DFT results

- dissociation of adsorbed CH₃NC(CH₃)(O)NCH₃ into adsorbed CH₃NC(CH₃)(O)NCH₂ and H on Co(0001): harmonic transition-state theory on r²SCAN+rVV10//rev-vdW-DF2 (remark: the same calculation in rev-vdW-DF2 missed its lab check on barriers) log10 k_f(200 °C) in s⁻¹ 13.0, log10 k_f(300 °C) in s⁻¹ 13.1, log10 k_f(400 °C) in s⁻¹ 13.1, log₁₀(k_−1/s⁻¹), reverse step, per site with θ = 1 for each reacting adsorbate, T = 300 °C 9.3
- the reaction CH3NCH* + O* → CH3NC* + OH* on Ru(0001): harmonic transition-state theory on optB88-vdW//rev-vdW-DF2 (remark: the same calculation in rev-vdW-DF2 missed its lab check on barriers) log10 k_fwd (s⁻¹ per site, unit coverages) at 200 °C -4.8, log10 k_fwd (s⁻¹ per site, unit coverages) at 300 °C -1.4, log10 k_fwd (s⁻¹ per site, unit coverages) at 400 °C 0.9, log₁₀(k_−1/s⁻¹), reverse step, per site with θ = 1 for each reacting adsorbate, T = 300 °C 4.2
- reaction MoH2(EtCp)2* → MoH(EtCp)2* + H* on Mo(110): harmonic transition-state theory on r²SCAN+rVV10//rev-vdW-DF2 (remark: the same calculation in rev-vdW-DF2 missed its lab check on barriers; it probably has a faster way to split) log10 k_f(200 °C) in s⁻¹ 11.8, log10 k_f(300 °C) in s⁻¹ 12.1, log10 k_f(400 °C) in s⁻¹ 12.3, log₁₀(k_−1/s⁻¹), reverse step, per site with θ = 1 for each reacting adsorbate, T = 300 °C 9.5, log10 of the reactive uptake coefficient per gas-surface collision at T = 300 °C 0.0
- the reaction Mo(N(CH3)2)4* → Mo(CH3NCH2)(N(CH3)2)3* + H* on Si-terminated tetragonal MoSi2(112) precovered with 15.7 Si per nm², 1.65 nm² cell: harmonic transition-state theory on optB88-vdW//rev-vdW-DF2 (remark: the same calculation in rev-vdW-DF2 missed its lab check on clean surfaces' barriers; the surface itself rearranges; the layer rearranges into a lower form than its reference; an adsorbed state may be short-lived; the barrier may be too high, as the path starts above the reactants' lowest state; the search may have missed a lower arrangement of the layer; the layer is metastable; may be too fast, as any rise to the separated fragments isn't counted) log10 k_f(200 °C) in s⁻¹ -2.2, log10 k_f(300 °C) in s⁻¹ 0.5, log10 k_f(400 °C) in s⁻¹ 2.3
- surface reaction CH₃N(CH₃)CH₂CH₂NCH₃_ads → CH₃N(CH₃)CH₂CH₂NCH₂_ads + H_ads on NiSi(111), Ni/Si termination: harmonic transition-state theory on optB88-vdW//rev-vdW-DF2 (remark: the same calculation in rev-vdW-DF2 missed its lab check on barriers) log10 k_f(200 °C) in s⁻¹ 4.2, log10 k_f(300 °C) in s⁻¹ 5.7, log10 k_f(400 °C) in s⁻¹ 6.7, log₁₀(k_−1/s⁻¹), reverse step, per site with θ = 1 for each reacting adsorbate, T = 300 °C 3.7
- the reaction C2H2* → 2 CH* on Mo/N-terminated β-Mo2N(001): harmonic transition-state theory on RPBE//rev-vdW-DF2 log10 k_f(200 °C) in s⁻¹ -2.1, log10 k_f(300 °C) in s⁻¹ 0.6, log10 k_f(400 °C) in s⁻¹ 2.5, log₁₀(k_−1/s⁻¹), reverse step, per site with θ = 1 for each reacting adsorbate, T = 300 °C -9.2, log10 of the reactive uptake coefficient per gas-surface collision at T = 300 °C -0.1
- step from Si₃H₈* + Cl* to SiH₃SiH₂SiH₂* + HCl* on the C49-TiSi₂(021) slab terminated by silicon (axes chosen so that b > c > a): harmonic transition-state theory on optB88-vdW//rev-vdW-DF2 (remark: the same calculation in rev-vdW-DF2 missed its lab check on barriers; an adsorbate has partly split) log10 k_fwd (s⁻¹ per site, unit coverages) at 200 °C -6.0, log10 k_fwd (s⁻¹ per site, unit coverages) at 300 °C -2.4, log10 k_fwd (s⁻¹ per site, unit coverages) at 400 °C 0.1
- the reaction SiCl2I* → SiClI* + Cl* on Si-terminated TaSi2(10-12): harmonic transition-state theory on r²SCAN+rVV10//rev-vdW-DF2 (remark: the same calculation in rev-vdW-DF2 missed its lab check on barriers) log10 k_f(200 °C) in s⁻¹ 9.9, log10 k_f(300 °C) in s⁻¹ 10.3, log10 k_f(400 °C) in s⁻¹ 10.6, log₁₀(k_−1/s⁻¹), reverse step, per site with θ = 1 for each reacting adsorbate, T = 300 °C 8.2